Calculated properties

LaRuC2 (Cmcm, no. 63)
functional: r²SCAN
ΔHf: -0.27 eV per atom